Task: estimate the optB88-vdW//rev-vdW-DF2 result for the decomposition of CH3OH* to CH2OH* + H* on the (0001) surface of ruthenium precovered with ethylbenzene at 1.3 molecules per square nanometer (1.59 nm² cell, PhEt: ethylbenzene) (remark: the same calculation in rev-vdW-DF2 missed its lab check on clean surfaces' barriers; the clean surface's cell may differ in width).
Answer: change in transition-state energy from the clean surface, with both energies relative to the gas 0.21 eV

Q: What does optB88-vdW//rev-vdW-DF2 give for the reaction Mo((CH3)3CN)2(N(CH3)2)2* → Mo((CH3)3CN)2(N(CH3)2)* + N(CH3)2* on Mo(110) precovered with 3.4 N(CH3)2 per nm² (1.75 nm² cell) (remark: the same calculation in rev-vdW-DF2 missed its lab check on clean surfaces' barriers; it binds differently on the clean surface)?
A: The change in transition-state energy from the clean surface, with both energies relative to the gas is 4.22 eV.